harmonic transition-state theory on r²SCAN+rVV10//rev-vdW-DF2 run on isomerization of the cyclic adsorbate cyclo[C(CHC)CCCHCHCH]* to ring-opened CCHCHCHC(C)CHC* on Ru(0001) (remark: the same calculation in rev-vdW-DF2 missed its lab check on barriers) finished: log10 of the forward rate constant in s⁻¹ at 200 °C = 3.7, log10 of the forward rate constant in s⁻¹ at 300 °C = 5.4, log10 of the forward rate constant in s⁻¹ at 400 °C = 6.6, log10 kb(300 °C) in s⁻¹, backward reaction = 1.9